LaNiSb in #194 was studied in r2SCAN meta-GGA, where its ΔHf equals -0.97 eV per atom. CuBS2 in C222 was studied in r2SCANh, where its ΔHf equals -0.44 eV per atom. SmZn₃ in #63 was studied in DFT (PBE), where its ΔHf equals -0.32 eV per atom. Sr₃BiI₃ in #167 was studied in r2SCAN meta-GGA, where its ΔHf equals -1.64 eV per atom. CuAu-type MgIn was studied in r2SCAN meta-GGA, where its ΔHf equals -0.14 eV per atom. Sr₄Ca₂Au₂Pb in #71 was studied in r2SCAN meta-GGA, where its ΔHf equals -0.60 eV per atom. Within HSE06 hybrid DFT, ZrI₃ in #189 is found to have a ΔHf of -1.15 eV per atom. Experiment gives ZrI3 (phase not stated) a formation enthalpy of -397.48 kJ/mol (298 K). Within DFT (PBE), Co2Rh4GaGe in R-3m is found to have a ΔHf of -0.26 eV per atom.